Within optB88-vdW//rev-vdW-DF2, the ligand-dissociation step Ru(cyclo[C(CHCH3)CHCHCHCHCH])(CH2CHCHCH2)* ⟶ Ru(CH2CHCHCH2)* + cyclo[C(CHCH3)CHCHCHCHCH]* at the Ru(0001) surface (remark: the same calculation in rev-vdW-DF2 missed its lab check; the saddle has no imaginary mode on a rigid slab; the barrier may be too low, as DFT didn't follow the whole path) is found to have an activation barrier from the adsorbed reactant of 0.42 eV. Within r2SCAN+rVV10, substitutional defect Ru_W in an unsupported 2H-WS2 sheet one monolayer thick (remark: a lower bound, as the guest's own compounds aren't counted; not checked against measurements) is found to have a formation energy when neutral (W-rich, with Ru from hcp Ru) of 2.91 eV and a formation energy when neutral (S-rich, with Ru from hcp Ru) of 0.36 eV. Within r2SCAN meta-GGA, diffusion of interstitial titanium in c-boron nitride (path: the lowest for long-range travel, charge +2) (remark: a rival form or path lies close; not checked against measurements) is found to have a migration barrier at a hydrostatic volume change of -1.5% of 1.168 eV, a migration barrier at a hydrostatic volume change of +1.5% of 1.149 eV, a migration barrier at -2% biaxial strain in the (001) plane in the most favourable orientation of 1.032 eV, a migration barrier at +2% biaxial strain in the (001) plane in the most favourable orientation of 1.084 eV, a migration barrier at -1% strain under uniaxial stress along [110] in the most favourable orientation of 1.060 eV and a migration barrier at +1% strain under uniaxial stress along [110] in the most favourable orientation of 1.127 eV. Within transition-state theory on HSE06-D3(BJ)//r2SCAN+rVV10, the reaction Ru(tmm)(CO)3 → Ru(tmm)(CO)2* + CO (Ru(tmm)(CO)3 = tricarbonyl(trimethylenemethane)ruthenium) at a full inhibitor layer of aniline (bound by aniline + OH* → C6H6N* + H2O; 2.3 per nm²), less one molecule per cell, on hydroxylated monoclinic ZrO2(-111) with 4.5 bridging OH nm⁻² (1.33 nm² surface unit cell, gas-phase pressure of 10 Pa) (remark: not checked against measurements; an unconfirmed saddle; with estimated vibrations) is found to have a log10 of the net rate per site in s⁻¹, ignoring competing reactions (150 °C) of -9.8, a log10 of the net rate per site in s⁻¹, ignoring competing reactions (250 °C) of -7.7 and a log10 of the net rate per site in s⁻¹, ignoring competing reactions (350 °C) of -6.4. Within ωB97M-V//ωB97X-D3(BJ), the reactant complex of the gas-phase oxidative addition Ni(CO)3 + NH3 → NiH(NH2)(CO)3 (singlet) (remark: not checked against measurements) is found to have an enthalpy at 298 K relative to the separated reactants of -51.7 kJ/mol. An O atom (bonded to 4 Zn; 3.01 Å from the defect) at interstitial H (charge -1; as a hydroxyl; nearest metals In at 2.6 Å, Zn at 2.6 Å, In at 2.7 Å, Zn at 2.7 Å and In at 2.8 Å) in amorphous In-Ga-Zn-O (In:Ga:Zn = 5:1:6) was studied in r2SCAN meta-GGA (remark: not checked against measurements; a learned potential made the glass; the structure isn't a minimum in HSE06; it may ionize in a larger cell; metals trap two of the electrons, and in HSE06 such forms are almost never as stable as charge +1; without the cell's charged background, about 0.2 eV higher per unit of positive charge; with the core hole its sign may differ), where its initial-state O 1s binding-energy shift (relative to its element's mean in the defect-free film) equals 0.45 eV and its initial-state O 1s binding-energy shift (relative to the same atom without the defect) equals 0.23 eV. Within ωB97M-V//r2SCAN+rVV10, MoO2Cl2 adsorbed on a full inhibitor layer of (dimethylamino)trimethylsilane (bound by SiMe3(NMe2) + H* → SiC3H9* + C2H7N; 3.4 per nm²), less one molecule per cell, on amorphous InGaZnO4 with 6.9 OH per nm² (1.16 nm² cell) (remark: not checked against measurements; one patch of a glass that a learned potential made; the slab has a lower form) is found to have a molecular adsorption energy (negative if bound) of -1.39 eV. Within r2SCAN meta-GGA, interstitial Fe in GaAl7N8 [Cm] (an ordered alloy) (remark: a lower state may be missing) is found to have a unpaired electrons (charge +3) of 1, a unpaired electrons (charge +2) of 0.0, a unpaired electrons (charge +1) of 3, a unpaired electrons (charge 0) of 2, a unpaired electrons (charge -1) of 1 and a local moment on the Fe atom (charge +3, in its PAW sphere) of 0.98 μB. Within r2SCAN ΔSCF on r2SCAN+rVV10 geometries, an O atom (in OH; bonded to H, and to 2 Al and Ni of the surface; one of 2 alike) of reacted H2O2 (split into 2 × OH (on Al and Ni)) on pristine NiAl(110) (adsorbate coverage of 1.08 per nm²) (remark: its lab check passed, but had no case like this; other products may be lower) is found to have a core-level O 1s binding energy (from the Fermi level, calibrated to one measured line) of 532.67 eV. Within DFT (PBEsol), Fe2P-type Pt2Ge (r²SCAN geometry) is found to have a ballistic conductance per area (across the (0001) plane) of 0.464 ×10¹⁵ S/m², a ballistic conductance per area (across the (10-10) plane) of 0.306 ×10¹⁵ S/m², a ballistic conductance per area (across the (11-20) plane) of 0.315 ×10¹⁵ S/m² and a ballistic conductance per area (across the (10-11) plane) of 0.421 ×10¹⁵ S/m². Within PBEsol ΔSCF on r2SCAN+rVV10 geometries, an Al atom (bonded to 3 Cl, and to N of the surface) of intact adsorbed AlCl3 on NH2/H-terminated Si(100)-(2×1) (one of each per dimer, all NH2 on the same side of the dimer row) (adsorbate coverage of 0.85 per nm²) (remark: its lab check passed, but had no case like this; its calibration, in a metal, may not carry over) is found to have a core-level Al 2p3/2 binding energy (from the vacuum level of the adsorbate-free surface, calibrated to one measured line) of 78.90 eV. The band of the antisymmetric deformation of CH3 bonded to O (mixed with the antisymmetric deformation of CH3 bonded to C; 2 modes per cell) at the reacting site after the step O-H* + Hf(MeCp)2Me(OMe) → O-Hf(MeCp)2(OMe)* + CH4 on hydroxylated α-Al2O3(0001) (15.3 bridging OH/nm²) (A_cell = 1.4 nm²) was studied in r2SCAN+rVV10 (remark: such values missed their lab check in r2SCAN+rVV10; the product may have lower forms), where its harmonic wavenumber of the band's lowest mode equals 1479 cm-1 and its harmonic wavenumber of the band's highest mode equals 1489 cm-1. Within HSE06 on r2SCAN+rVV10 geometries, W-doped 180° (010) domain wall (W on the Zr site) in the polar orthorhombic Pca2_1 phase of ZrO2 (tetragonal order parameter of opposite sign on the two sides, polar layers in registry, local Pbca stacking, charge q = +2, defect at (0, 0, 0) referred to the nonpolar parent cell, 54 Å² of wall per defect, wall moves by O shifting across the cation plane) (remark: not checked against measurements) is found to have a barrier for the same area of wall without the defect of 0.768 eV. Within ωB97M-V//ωB97X-D3(BJ), the gas-phase ion-pair formation e⁻ + Hf(NH2)2(NMe2)2 → Hf(NH2)(NMe2)2⁺ + NH2⁻ + e⁻ (remark: not checked against measurements) is found to have a thermochemical threshold energy at 0 K of 9.39 eV. the gas-phase proton-transfer reaction SiBr4 + N2H4 → SiBr3NHNH2 + HBr was studied in PW6B95-D3(BJ)//ωB97X-D3(BJ), where its reaction enthalpy at 298 K equals 6.5 kJ/mol. CH3F* on the Si-terminated RhSi(011) surface (MnP structure type, axes b < a < c) was studied in detailed balance with unit sticking on rev-vdW-DF2 (remark: this method missed its lab check on binding energies), where its log10 of the desorption rate constant in s⁻¹ (200 °C) equals 11.8, its log10 of the desorption rate constant in s⁻¹ (300 °C) equals 12.1 and its log10 of the desorption rate constant in s⁻¹ (400 °C) equals 12.4. Within r2SCAN+rVV10, a neutral Bi atom on Si's site in H-covered Si(001)-2×1 (2.36 nm² cell) (remark: the dopant has lost some of that site's bonds) is found to have a Hirshfeld charge of the Bi atom (in the top atomic layer) of 0.15 e. Aluminum substituting for hafnium (AlHf) in hafnium mononitride [Fm-3m, #225] was studied in PBEsol on r2SCAN geometries (remark: not checked against measurements), where its solution energy (against bulk Al and bulk Hf) equals 2.19 eV. the step in which adsorbed TaF5 and adsorbed SiI3 react to give adsorbed TaF4 and adsorbed SiFI3 on Si-terminated TaSi2(10-12) was studied in rev-vdW-DF2 (remark: further bonds break past the saddle), where its Ta-F distance in the transition state (breaking bond) equals 2.20 Å, its F-Si distance in the transition state (forming bond) equals 2.12 Å, its magnitude of the transition state's imaginary frequency (rigid slab) equals 159 cm-1, its net Bader charge on the adsorbate in the transition state equals -0.58 e and its zero-point correction to the forward barrier equals -0.01 eV. The reaction Si-CH3 + HCl → Si-Cl + CH4 of one molecule with one Si-CH3 bond in hydrogenated amorphous silicon carbonitride (SiCN:H) with 39% H (modelled as Si36N22C28H54) (at one 1.87 Å bond picked for a low transition state, with the attacked Si bonded to 1 N and 3 C, and the leaving C to 3 H and 1 Si at angles of 111°, 111° and 112° to the bond) was studied in transition-state theory on r2SCAN+rVV10 (remark: not checked against measurements; the glass is a bond-switching model; the highest of 2 saddles; a higher saddle may lie on the way; no tunnelling or back reaction), where its log10 of the prefactor in s⁻¹ (including the zero-point term, 25 °C) equals 12.9, its log10 of the rate constant in s⁻¹ (once the molecule is beside the bond, 400 °C) equals 5.9, its log10 of the rate per bond in s⁻¹ (in equilibrium with the gas at 1 bar, 400 °C) equals 1.5, its log10 of the prefactor in s⁻¹ (including the zero-point term, 400 °C) equals 12.2, its log10 of the rate constant in s⁻¹ (once the molecule is beside the bond, 900 °C) equals 8.4 and its log10 of the rate per bond in s⁻¹ (in equilibrium with the gas at 1 bar, 900 °C) equals 3.4. the aqueous reaction H2SO4 + Si(OH)2(OSiH3)2 → Si(OH)2(OSiH3)(OS(O)2(OH)) + SiH3(OH) (undissociated molecules at 1 mol/L in pure water, no explicit solvent) was studied in ωB97M-V/SMD//B3LYP-D4 (remark: checked against only a few measurements), where its Gibbs energy of reaction at 25 °C equals 21.0 kJ/mol and its electronic energy of reaction equals 13.1 kJ/mol. bond scission in a free Co(SiH3)(CO)3 molecule to form Co(CO)3 and SiH3 was studied in ωB97M-V//ωB97X-D3(BJ) (remark: not checked against measurements; the double hybrid and the other functionals disagree), where its bond dissociation energy at 0 K equals 1.99 eV. Copper substituting for silicon (CuSi) in sinoite (disilicon dinitride oxide) (charge -1, spin 1, about C1 symmetry, nucleus: Si with 1 O at 1.59 Å and 3 N at 1.74 Å, 3.06 Å from the atom with the most spin) was studied in r2SCAN on HSE06 geometries (remark: the isotropic part lacks core polarization), where its isotropic ²⁹Si hyperfine coupling a equals -5.82 MHz and its axial ²⁹Si hyperfine coupling b (A∥ = a + 2b) equals -1.20 MHz. the gas-phase reaction SnH3(NEtMe) → SnH2 + HNEtMe was studied in CCSD(T)//PBE0-D3(BJ) (remark: not checked against measurements), where its reaction enthalpy at 298 K equals 63.0 kJ/mol. chlorine at the coincidence-lattice interface of molybdenum (110) with the nitrogen-terminated (111) face of TiN (one impurity atom per 0.98 nm², near-coincidence match of 14:13 surface cells, in-plane rotation 0.8°, misfit accommodated by straining TiN 0.2% and -2.7%) was studied in r2SCAN meta-GGA (remark: not checked against measurements; an idealized interface, with no sites tried inside the TiN), where its segregation energy from a substitutional site in bulk Mo (negative if bound) (most stable site) equals -1.74 eV. Within r2SCAN+rVV10//rev-vdW-DF2, the reaction cyclo[C(CHCH)CHCHCHCH]* + O* → cyclo[C(CHCH)CCHCHCH]* + OH* on Rh(211) (remark: the same calculation in rev-vdW-DF2 missed its lab check; the slab's lower magnetic state isn't used) is found to have an activation barrier from the separately adsorbed reactants of 1.00 eV. Within HSE06 hybrid DFT, phosphorus substituting for silicon (PSi) in β-silicon nitride (lowest-energy configuration for each charge state) (remark: not checked against measurements) is found to have a lowest principal value of the elastic dipole (positive if it expands the crystal) (charge +1, Fermi level at the valence band top) of -6.5 eV, a middle principal value of the elastic dipole (positive if it expands the crystal) (charge +1, Fermi level at the valence band top) of -5.1 eV and a highest principal value of the elastic dipole (positive if it expands the crystal) (charge +1, Fermi level at the valence band top) of -3.6 eV. Within r2SCAN meta-GGA, interstitial H near the interface of pseudomorphic Si0.5Ge0.5 on Si(001) (8.1 Å into Si0.5Ge0.5 from interface 1, bonded to 1 Ge + 1 Si at charge +1 and to 1 Si at charge -1) (remark: one site in one model; a metastable level in HSE06; the same calculation in HSE06 missed its lab check) is found to have a transition level above valence band of Si0.5Ge0.5 (+1/0) of 0.30 eV. a free pair of neutral technetium and lutetium atoms (ΔE = E_pair − ΣE_atom, lowest electronic state identified) was studied in scalar-relativistic ωB97M-V (remark: not checked against measurements), where its interaction energy (0.8 Å apart) equals 588.9 eV, its interaction energy (0.9 Å apart) equals 345.9 eV, its interaction energy (1 Å apart) equals 205.0 eV, its interaction energy (1.1 Å apart) equals 122.8 eV, its interaction energy (1.2 Å apart) equals 73.79 eV and its interaction energy (1.3 Å apart) equals 43.93 eV. A surface F atom (bonded to 2 In; level with the surface's top heavy atom; one of 3 alike) of fluorinated bixbyite In2O3(111) at a bridging F coverage of 3.4 nm⁻² was studied in r2SCAN ΔSCF on r2SCAN+rVV10 geometries (remark: its lab check passed, but had no case like this), where its core-level F 1s binding energy (from the vacuum level, calibrated to one measured line) equals 689.28 eV. an intermediate in the gas-phase ligand metathesis SiF4 + AlH(CH3)2 → SiHF3 + Al(CH3)2F (2S+1 = 1, both reactant-side and product-side bonds present) was studied in PBE0-D3(BJ)//ωB97X-D3(BJ) (remark: not checked against measurements), where its enthalpy at 298 K relative to the separated reactants equals -26.9 kJ/mol. Within LAK on r2SCAN geometries, an In atom (neighbours O at 2.05, 2.13, 2.16, 2.26 and 2.37 Å; nearest metal Ga at 2.79 Å; 2.13 Å from the defect) at an O vacancy (charge +1; the missing O was bonded to 1 In, 1 Ga and 1 Zn; nearest metals Ga at 1.9 Å, In at 2.1 Å, Zn at 2.1 Å, Zn at 3.4 Å and Ga at 3.5 Å) in amorphous In-Ga-Zn-O (In:Ga:Zn = 1:2:1) (remark: a learned potential made the glass; this form is never the stable one in HSE06) is found to have a net s spin on the atom (in its PAW sphere) of 0.040 electrons, a net p spin on the atom (in its PAW sphere) of 0.040 electrons and a net d spin on the atom (in its PAW sphere) of 0.007 electrons.